DFT results

Q: What does ωB97X-D3(BJ) give for gaseous In(NEtMe)2⁻ (singlet, anion of: bis(ethylmethylamido)indium)?
A: The In Hirshfeld charge is 0.01 e and the Hirshfeld charge on each ethylmethylamido ligand is -0.51 e.

Task: estimate the ωB97X-D3(BJ) result for gaseous InMe3(OMe2) (name: (dimethyl ether)trimethylindium).
Answer: In Hirshfeld charge 0.50 e, Hirshfeld charge q(CH3) of each methyl ligand -0.23 e and Hirshfeld charge on the dimethyl ether ligand 0.20 e

Task: estimate the ωB97X-D3(BJ) result for gaseous InOF⁻ (doublet, anion of: fluorooxoindium).
Answer: In Hirshfeld charge 0.11 e, O Hirshfeld charge -0.62 e, F Hirshfeld charge -0.49 e, Hirshfeld spin population on the In atom 0.39, Hirshfeld spin population on the O atom 0.56 and Hirshfeld spin population on the F atom 0.05

Q: What does ωB97X-D3(BJ) give for gaseous InF(OH)2⁺ (doublet, cation of: fluorodihydroxoindium)?
A: The In Hirshfeld charge is 1.10 e, the F Hirshfeld charge is -0.25 e, the Hirshfeld charge of the least positive hydroxo (OH) ligand is -0.12 e, the maximum OH ligand charge (Hirshfeld) is 0.28 e, the Hirshfeld spin population on the In atom is 0.02 and the Hirshfeld spin population on the F atom is 0.00.